Experimentally, Mn3Ir (L12 (AuCu3 type), Pm-3m) has a density of 11070 kg/m³. hexagonal Mn-Ir compound Mn3Ir (P63/mmc) was studied in DFT-PBEsol, where its a equals 5.114 Å, its c equals 4.006 Å, its volumetric mass density equals 13.07 g/cm^3, its mean nearest-neighbor separation equals 2.444 Å and its minimum nearest-neighbour distance equals 2.412 Å. Within DFT-PBE, orthorhombic scandium niobium vanadium boride ScNb2VB4 (Amm2) is found to have an a of 6.218 Å, a lattice parameter b of 3.308 Å and a c of 8.717 Å.